Simulation summary

compound  system  functional  remark  log₁₀ of the rate coefficient in cm³ molecule⁻¹ s⁻¹ at 100 °C in the high-pressure limit  log₁₀ of the rate coefficient in cm³ molecule⁻¹ s⁻¹ at 200 °C in the high-pressure limit  log₁₀ of the rate coefficient in cm³ molecule⁻¹ s⁻¹ at 300 °C in the high-pressure limit  log₁₀ of the rate coefficient in cm³ molecule⁻¹ s⁻¹ at 400 °C in the high-pressure limit
the gas-phase ligand exchange Ni(CH2CHCH2)Cp + Al(C2H5)3 → Ni(C2H5)Cp + Al(CH2CHCH2)(C2H5)2  -  transition-state theory with Eckart tunneling on PW6B95-D3(BJ)//ωB97X-D3(BJ)  not checked against measurements; spin-contaminated; another path may be far faster  -26.1  -23.9  -22.5  -21.4
Al(CH3)2Cl + SiH(CH3)3 → AlH(CH3)Cl + Si(CH3)4 (gas-phase ligand exchange)  -  transition-state theory with Eckart tunneling on ωB97M-V//ωB97X-D3(BJ)  not checked against measurements  -29.3  -26.3  -24.4  -23.0
gas-phase oxidative addition Ir(hfac)(CO) + N2H4 → Ir(hfac)(NH2)2(CO)  hfac: hexafluoroacetylacetonate  transition-state theory with Eckart tunneling on r²SCAN-D4//ωB97X-D3(BJ)  the same calculation in ωB97M-V missed its lab check on rates; spin-contaminated; overstated, as the saddle lies below the reactants; may be far slower at low pressure  -9.4  -9.5  -10.0  -10.5
gas-phase formation of Al(NH2)3 and CH4 from Al(CH3)(NH2)2 and NH3 by protonolysis  -  transition-state theory with Eckart tunneling on CCSD(T)//ωB97X-D3(BJ)  the same calculation in ωB97M-V missed its lab check on rates  -20.6  -19.2  -18.1  -17.3
the gas-phase protolysis IrCl(CO)3 + HI → IrI(CO)3 + HCl  -  transition-state theory with Eckart tunneling on PW6B95-D3(BJ)//ωB97X-D3(BJ)  the same calculation in ωB97M-V missed its lab check on rates  -16.9  -16.2  -15.7  -15.3
gas-phase formation of PtI2(CO)2 and HCl from PtClI(CO)2 and HI by protonolysis  -  transition-state theory with Eckart tunneling on CCSD(T)//ωB97X-D3(BJ)  the same calculation in ωB97M-V missed its lab check on rates; its basis overbinds saddles with such heavy atoms, so the barrier is probably too low  -20.7  -19.3  -18.3  -17.6
gas-phase formation of Zn(C2H5)(OOH) and C2H6 from Zn(C2H5)2 and H2O2 by protonolysis  -  transition-state theory with Eckart tunneling on PW6B95-D3(BJ)//ωB97X-D3(BJ)  the same calculation in ωB97M-V missed its lab check on rates  -21.8  -20.3  -19.3  -18.5
gas-phase protolysis Hf(N(CH3)2)3Cp + CH3OH → Hf(N(CH3)2)2(CH3O)Cp + HN(CH3)2  -  transition-state theory with Eckart tunneling on ωB97M-V//ωB97X-D3(BJ)  this method missed its lab check on rates; a lower saddle may exist; overstated, as the saddle lies below the reactants  -13.0  -13.6  -13.9  -14.1